Computed values

Calculations on Ca₃SSe₂ [P3̄m1] (under an applied pressure of 2 GPa) with r2SCAN yield a calculated smallest valence-to-conduction band gap at the same k-point of 3.336 eV.

With r2SCAN+rVV10, we obtain for Hf₂NbIrO₈ [Cmm2] a calculated smallest valence-to-conduction band gap at the same k-point of 1.021 eV.

With GW (G0W0 from r2SCAN), we obtain for AgInTe2 [I-42d] a calculated smallest valence-to-conduction band gap at the same k-point of 0.902 eV. As measured, AgInTe2 (I-42d) has a smallest direct gap of 1.12 eV (300 K, absorption).

Calculations on AuCuGa₂Se₄ [I4̄] with r2SCAN+D3(BJ) yield a calculated smallest valence-to-conduction band gap at the same k-point of 0.233 eV.

With r2SCAN+D3(BJ)-ATM, we obtain for CO2 [Pnma] (at 3 GPa) a calculated smallest valence-to-conduction band gap at the same k-point of 7.604 eV.

With HSE06, we obtain for BeZn₄SeTe₄ [Imm2] (+0.5% (100) biaxial strain) a calculated smallest valence-to-conduction band gap at the same k-point of 2.341 eV.

With HSE06+D3, we obtain for H3SBr [R3m] (+3% uniaxial strain along [1-100], other dimensions held) a calculated smallest valence-to-conduction band gap at the same k-point of 5.688 eV, a strain energy E_s of 1.147 meV atom⁻¹ and a uniaxial stress σ (positive in tension) of 0.893 GPa.

With r2SCAN, we obtain for KSe [Immm] a calculated smallest valence-to-conduction band gap at the same k-point of 1.563 eV.